Computed values

- Zr3RuAl3Ge2 (P31m): r²SCAN electronic DOS in a window of about ±0.4 eV centered on the Fermi energy 0.506 states/eV per atom